First-principles data

[PBEsol+D3(BJ)] MgCdZnSe3 (magnesium cadmium zinc selenide) (Imm2): calculated smallest direct gap = 1.166 eV
[PET-MAD-S 1.6 (machine-learned potential)] Bi1 K1 S1 Se1 (Cm): average volume per atom = 29.1 Å3/atom
[PET-OMAD-S (machine-learned potential)] michenerite (PdBiTe), (001) slab, t_film = 13.3 Å: E_surf = 0.48 J m-2
[r²SCAN] YTiF6 (Fm-3m), (001) surface, 8.2 Å film: electron affinity χ = 3.45 eV
[SevenNet-l3i5 (machine-learned potential)] Sc8 Se1 Si3 Te4 (R-3m), neutral Sc vacancy (V_Sc) (next to 3 Si and 3 Te), supercell size: 32 atoms, reference: pure elements: defect formation energy = 3.51 eV
[vdW-DF-cx] HfCoSi3 (hafnium cobalt silicide) (Cmmm) (remark: doubtful: it includes the strain energy of another functional's geometry): heat of formation = -0.62 eV/atom
[r²SCAN] La2ZnPtO6 (R-3): unit-cell parameter a = 5.708 angstrom, unit-cell edge length c = 13.31 angstrom
[SG4] Pd8Zn2As (palladium zinc arsenide) (Immm) (remark: doubtful: it includes the strain energy of another functional's geometry): heat of formation = -0.34 eV/atom